Simulation summary

| compound | case | theory | remark | result |
|---|---|---|---|---|
| amorphous indium gallium zinc oxide with an atomic ratio of In:Ga:Zn = 5:1:6 | Zn atom (bonded to 4 O; 2.81 Å from the defect) at an O vacancy (charge +2; the missing O was bonded to 2 In and 2 Zn; nearest metals Zn at 2.1 Å, In at 2.2 Å, In at 2.6 Å, Zn at 2.8 Å and Zn at 3.1 Å) | HSE06 on r2SCAN geometries | such values missed their lab check; a learned potential made the glass | ⁶⁷Zn quadrupole coupling C_Q (eQV_zz/h) 44.8 MHz |
| non-crystalline Ga-Zn oxide of metal composition Ga:Zn = 1:1 | Zn atom (bonded to 5 O; to 4 O without the defect; 2.66 Å from the defect) at interstitial H (charge -1; as a hydroxyl; nearest metals Zn at 2.5 Å, Ga at 2.6 Å, Ga at 2.6 Å, Zn at 2.7 Å and Zn at 2.9 Å) | r2SCAN meta-GGA | such values missed their lab check; a learned potential made the glass; metals trap two of the electrons | ⁶⁷Zn quadrupole coupling C_Q (eQV_zz/h) 19.8 MHz; electric field gradient asymmetry parameter 0.24 |
| non-crystalline Ga-Zn oxide of metal composition Ga:Zn = 2:1 | Zn atom (bonded to 4 O; 3.89 Å from the defect) at an O vacancy (charge 0; the missing O was bonded to 2 Ga and 1 Zn; nearest metals Ga at 1.5 Å, Ga at 1.6 Å, Zn at 1.6 Å, Zn at 3.7 Å and Ga at 3.8 Å) | LAK on r2SCAN geometries | such values missed their lab check; a learned potential made the glass | ⁶⁷Zn quadrupole coupling C_Q (eQV_zz/h) 37.3 MHz |
| amorphous indium gallium zinc oxide with an atomic ratio of In:Ga:Zn = 4:1:1 | Zn atom (bonded to 4 O at 1.97 to 2.02 Å), no defects, quench #5 | r2SCAN with semicore states | such values missed their lab check; a learned potential made the glass | ⁶⁷Zn quadrupole coupling C_Q (eQV_zz/h) 9.2 MHz |